{"compound": "monoclinic Ga2Se3", "system": "C dopant on a Ga site (site 2 of 2), 1 in 12", "method": "SevenNet-0 (machine-learned potential)", "substitution energy [eV]": 4.2}
{"compound": "AlGa5PAs2Sb3", "space_group": "Cm", "method": "hybrid DFT (HSE06)", "calculated band-gap energy [eV]": 0.8}
{"compound": "Ga3PAs2", "space_group": "Cc", "method": "MACE-MPA-0 (machine-learned potential)", "volume [Å^3/atom]": 23}
{"compound": "V3W6Cr2", "system": "thin film exposing the (110) face, about 8 Å thick (on the ordered crystal's own axes)", "method": "HISS", "work function [eV]": 4.8}
{"compound": "(10-10)-oriented Ir2B3 surface", "space_group": "P63/mmc", "system": "5.4 Å film", "method": "vdW-DF2", "work function [eV]": 5.4}
{"compound": "AgCuAl", "space_group": "P21/m", "system": "(010) surface, 8.8 Å film", "method": "optPBE-vdW", "remark": "doubtful", "D(E) averaged from about 0.2 eV below to about 0.2 eV above EF [states/eV per atom]": 0.345}
{"compound": "Mg6S5Se", "space_group": "C2/m", "method": "DFT (LDA)", "calculated band-gap energy [eV]": 2.4}
{"compound": "Pt4Cu3Al", "space_group": "C2/m", "system": "Co dopant on a Pt site, 1 in 16", "method": "r²SCAN+rVV10", "remark": "doubtful: it includes the strain energy of another functional's geometry", "substitution energy [eV]": 1.0}
{"compound": "TaPd3", "space_group": "P21/m", "method": "DFT (r2SCAN)", "D(E) averaged from about 0.4 eV below to about 0.4 eV above EF [states/eV per atom]": 0.410}
{"compound": "(1 0 0)-oriented WZnAl2 surface", "space_group": "I-4m2", "system": "3.7 Å film", "method": "DFT (PBEsol)", "work function [eV]": 4.1}
{"compound": "(1 0 0)-oriented PbSe2 surface", "space_group": "I4/mcm", "system": "6.4 Å film", "method": "hybrid DFT (HSE06)", "conduction band minimum below the vacuum level [eV]": 4.8}
{"compound": "GeSi3C", "space_group": "R-3m", "method": "DFT (PBEsol)", "lowest Γ-point phonon frequency excluding acoustic modes (imaginary reported as negative) [cm-1]": 70.41}
{"compound": "CsInBiH", "space_group": "P3m1", "method": "DFT (r2SCAN)", "volume [Å^3/atom]": 34}
{"compound": "(10-11)-oriented AlB2-type CrB2 surface", "space_group": "P6/mmm", "system": "3.9 Å film", "method": "TM", "D(E) averaged from about 0.2 eV below to about 0.2 eV above EF [states/eV per atom]": 0.404, "spin polarization P close to the Fermi level [%]": 2.14, "largest local spin magnetic moment μ_spin [Bohr magnetons]": 0.873}
{"compound": "KInO2", "space_group": "R-3m", "method": "hybrid DFT (HSE06)", "calculated widest band gap in the vicinity of the Fermi level [eV]": 3.727, "calculated gap between the highest occupied and lowest unoccupied levels [eV]": 3.727}
{"compound": "tetragonal spinel NiRh2O4", "system": "Br dopant on an O site, 1 in 16", "method": "DFT (PBEsol)", "substitution energy [eV]": 2.3}